We ran r2SCAN on KTi5S8 (No. 12) and found that its Ti 3d contribution to N(EF) in states per eV per Ti atom is 0.83 and its S 3p contribution to N(EF) in states per eV per S atom is 0.064. When CrIrO4 (P2/c) is calculated with r2SCAN+U, the Cr 3d contribution to N(EF) in states per eV per Cr atom is 0.30, the Ir 5d contribution to N(EF) in states per eV per Ir atom is 0.74 and the O 2p contribution to N(EF) in states per eV per O atom is 0.22. When Sc4SbAsSe2 (No. 10) is calculated with r2SCAN, the Sc 3d contribution to N(EF) in states per eV per Sc atom is 0.80, the Sb 5s contribution to N(EF) in states per eV per Sb atom is 0.003, the Sb 5p contribution to N(EF) in states per eV per Sb atom is 0.10, the As 4s contribution to N(EF) in states per eV per As atom is 0.004, the As 4p contribution to N(EF) in states per eV per As atom is 0.060 and the Se 4p contribution to N(EF) in states per eV per Se atom is 0.065. When AgMnS2 (No. 8) is calculated with r2SCAN, the Ag 4d contribution to N(EF) in states per eV per Ag atom is 0.046, the Mn 3d contribution to N(EF) in states per eV per Mn atom is 0.32 and the S 3p contribution to N(EF) in states per eV per S atom is 0.26. We ran r2SCAN on NiRh2Zn (No. 119) and found that its Ni 3d contribution to N(EF) in states per eV per Ni atom is 0.95, its Rh 4d contribution to N(EF) in states per eV per Rh atom is 1.11 and its Zn 3d contribution to N(EF) in states per eV per Zn atom is 0.015. We ran r2SCAN+rVV10 on La4SbTeS2 (No. 74) and found that its La 5d contribution to N(EF) in states per eV per La atom is 0.69, its La 4f contribution to N(EF) in states per eV per La atom is 0.14, its Sb 5s contribution to N(EF) in states per eV per Sb atom is 0.002, its Sb 5p contribution to N(EF) in states per eV per Sb atom is 0.13, its Te 5s contribution to N(EF) in states per eV per Te atom is 0.002 and its Te 5p contribution to N(EF) in states per eV per Te atom is 0.086. When Ti2IrAu2 (No. 65) is calculated with r2SCAN, the Ti 3d contribution to N(EF) in states per eV per Ti atom is 1.11, the Ir 5d contribution to N(EF) in states per eV per Ir atom is 0.24 and the Au 5d contribution to N(EF) in states per eV per Au atom is 0.11. We ran r2SCAN on La3Mg7Sn4 (No. 12) and found that its La 5d contribution to N(EF) in states per eV per La atom is 0.81, its La 4f contribution to N(EF) in states per eV per La atom is 0.060, its Sn 5s contribution to N(EF) in states per eV per Sn atom is 0.014 and its Sn 5p contribution to N(EF) in states per eV per Sn atom is 0.095. When PdIrO4 (No. 10) is calculated with r2SCAN, the Pd 4d contribution to N(EF) in states per eV per Pd atom is 0.28, the Ir 5d contribution to N(EF) in states per eV per Ir atom is 0.30 and the O 2p contribution to N(EF) in states per eV per O atom is 0.11. When BaAu6Sb4 (P-6) is calculated with r2SCAN, the Ba 5d contribution to N(EF) in states per eV per Ba atom is 0.28, the Au 5d contribution to N(EF) in states per eV per Au atom is 0.11, the Sb 5s contribution to N(EF) in states per eV per Sb atom is 0.039 and the Sb 5p contribution to N(EF) in states per eV per Sb atom is 0.55. We ran r2SCAN on Y6GeAs2S3 (No. 12) and found that its Y 4d contribution to N(EF) in states per eV per Y atom is 0.41, its Ge 4s contribution to N(EF) in states per eV per Ge atom is 0.002, its Ge 4p contribution to N(EF) in states per eV per Ge atom is 0.12, its As 4s contribution to N(EF) in states per eV per As atom is 0.002, its As 4p contribution to N(EF) in states per eV per As atom is 0.073 and its S 3p contribution to N(EF) in states per eV per S atom is 0.053. When Ba2Ca8Mg (No. 123) is calculated with r2SCAN, the Ba 5d contribution to N(EF) in states per eV per Ba atom is 1.31 and the Ca 3d contribution to N(EF) in states per eV per Ca atom is 0.61. We ran r2SCAN on Dy3InC (Pm-3m) and found that its Dy 5d contribution to N(EF) in states per eV per Dy atom is 0.10, its In 5s contribution to N(EF) in states per eV per In atom is 0.001, its In 5p contribution to N(EF) in states per eV per In atom is 0.046 and its C 2p contribution to N(EF) in states per eV per C atom is 0.017. We ran r2SCAN on V7Ge (No. 139) and found that its V 3d contribution to N(EF) in states per eV per V atom is 0.87, its Ge 4s contribution to N(EF) in states per eV per Ge atom is 0.025 and its Ge 4p contribution to N(EF) in states per eV per Ge atom is 0.20. We ran r2SCAN on Ba2CaAu4Sn3 (No. 115) and found that its Ba 5d contribution to N(EF) in states per eV per Ba atom is 0.49, its Ca 3d contribution to N(EF) in states per eV per Ca atom is 0.28, its Au 5d contribution to N(EF) in states per eV per Au atom is 0.080, its Sn 5s contribution to N(EF) in states per eV per Sn atom is 0.033 and its Sn 5p contribution to N(EF) in states per eV per Sn atom is 0.50. When NbMnCo2 (No. 225) is calculated with r2SCAN, the Nb 4d contribution to N(EF) in states per eV per Nb atom is 0.96, the Mn 3d contribution to N(EF) in states per eV per Mn atom is 0.15 and the Co 3d contribution to N(EF) in states per eV per Co atom is 0.20. We ran r2SCAN on BaRh2SnAs (I4mm) and found that its Ba 5d contribution to N(EF) in states per eV per Ba atom is 0.54, its Rh 4d contribution to N(EF) in states per eV per Rh atom is 0.37, its Sn 5s contribution to N(EF) in states per eV per Sn atom is 0.037, its Sn 5p contribution to N(EF) in states per eV per Sn atom is 0.37, its As 4s contribution to N(EF) in states per eV per As atom is 0.022 and its As 4p contribution to N(EF) in states per eV per As atom is 0.25. When TiCo6Ge6 (No. 191) is calculated with r2SCAN, the Ti 3d contribution to N(EF) in states per eV per Ti atom is 1.07, the Co 3d contribution to N(EF) in states per eV per Co atom is 0.52, the Ge 4s contribution to N(EF) in states per eV per Ge atom is 0.014 and the Ge 4p contribution to N(EF) in states per eV per Ge atom is 0.13. We ran r2SCAN on Ta2CrPt9 (P4/mmm) and found that its Ta 5d contribution to N(EF) in states per eV per Ta atom is 0.15, its Cr 3d contribution to N(EF) in states per eV per Cr atom is 0.71 and its Pt 5d contribution to N(EF) in states per eV per Pt atom is 0.19. We ran r2SCAN on Ca2LuSe3 (No. 164) and found that its Ca 3d contribution to N(EF) in states per eV per Ca atom is 0.19, its Lu 5d contribution to N(EF) in states per eV per Lu atom is 0.74, its Lu 4f contribution to N(EF) in states per eV per Lu atom is 0.001 and its Se 4p contribution to N(EF) in states per eV per Se atom is 0.035. We ran r2SCAN on Ca3Sn2 (No. 127) and found that its Ca 3d contribution to N(EF) in states per eV per Ca atom is 0.39, its Sn 5s contribution to N(EF) in states per eV per Sn atom is 0.006 and its Sn 5p contribution to N(EF) in states per eV per Sn atom is 0.34. When NiIr3Zn4 (No. 139) is calculated with r2SCAN, the Ni 3d contribution to N(EF) in states per eV per Ni atom is 0.59, the Ir 5d contribution to N(EF) in states per eV per Ir atom is 0.78 and the Zn 3d contribution to N(EF) in states per eV per Zn atom is 0.025. When W2NiIr9 (No. 123) is calculated with r2SCAN, the W 5d contribution to N(EF) in states per eV per W atom is 0.30, the Ni 3d contribution to N(EF) in states per eV per Ni atom is 0.92 and the Ir 5d contribution to N(EF) in states per eV per Ir atom is 0.52. When Ba4Bi3 (No. 220) is calculated with r2SCAN+rVV10, the Ba 5d contribution to N(EF) in states per eV per Ba atom is 0.40, the Bi 6s contribution to N(EF) in states per eV per Bi atom is 0.009 and the Bi 6p contribution to N(EF) in states per eV per Bi atom is 1.83.